Computed values

| compound | space group | case | theory | result |
|---|---|---|---|---|
| orthorhombic Ru2AgCu3 | Amm2 | [001] axis strained by +3%, remaining dimensions unchanged | r2SCAN meta-GGA | density of states within about 0.2 eV of the Fermi level 1.070 states/eV per atom; energy relative to the unstrained cell 7.989 meV/atom; uniaxial stress, positive in tension 5.950 GPa |
| hexagonal Ir3GaGe2 | P6/mmm | - | MACE-MPA-0 (machine-learned potential) | volume 17.1 Å³ per atom |
| Ti2TaC | P63/mmc | - | rev-vdW-DF2 | density of states within about 0.2 eV of the Fermi level 0.937 states/eV per atom |
| trigonal ordered Cd0.75Hg0.25S0.75Te0.25 | P3m1 | at 4 GPa | TPSSh | calculated band gap 0.18 eV |
| Hf4Mo | C2/m | - | r2SCAN meta-GGA | calculated band gap 0.00 eV |
| trigonal InMgTiCl6 | P312 | - | vdW-DF-C09 | largest spin moment on one atom 0.895 μB |
| orthorhombic BaCuSO | Pmmm | [001] axis strained uniaxially by -0.75% | HSE03+SOC | volume 20.2 Å³ per atom |
| TiMoAuAl5 | Pmm2 | - | DFT (PBEsol) | volume 15.3 Å³ per atom |
| monoclinic RuO4 | C2/c | [100] axis strained uniaxially by +1.5% | r2SCAN+D3(BJ) | onset of strong absorption (10 per μm) 2.814 eV; reflectance at 589 nm 22.98 %; refractive index at 589 nm 2.842; extinction coefficient at 589 nm 0.000; refractive index at 193 nm 1.766; extinction coefficient at 193 nm 1.452 |
| trigonal ZrSiC2 | P3m1 | +0.75% (0001) biaxial strain | DFT (PBEsol) | hole mass (harmonic mean over directions) 0.305 m_e; energy relative to the unstrained cell 1.158 meV/atom; mean in-plane stress, positive in tension 2.057 GPa |
| tetragonal LiCa4TaNb2O12 | I4/mmm | - | DFT-LDA | calculated smallest direct gap 2.580 eV |
| ThSnTe3 | P21/m | - | r2SCAN meta-GGA | electron effective mass 1.07 electron masses |